formula & space group & system & method & remark & result \\
\hline
TiMoN2 & P-3m1 & - & GGA-PBE & - & density of states within about 0.4 eV of the Fermi energy 0.364 states/eV per atom; total energy minus that of the P$\bar{6}$m2 configuration in which 12% of pairs are unlike -23.27 meV atom⁻¹ \\
Na$_4$SrSe$_2$F$_2$ & #123 & - & PBE+D4 & doubtful & hole effective mass m$_h$* harmonically averaged over directions 1.370 m_0 \\
Zn$_5$Ge$_3$O$_8$ & #8 & - & r²SCAN & doubtful: it includes the strain energy of another functional's geometry & ΔH$_f$ -1.18 eV/atom \\
Ga$_2$AlBN$_4$ & #6 & -1% biaxial strain in the (001) plane & GW (G₀W₀@PBE) & - & calculated minimum vertical band gap 3.721 eV \\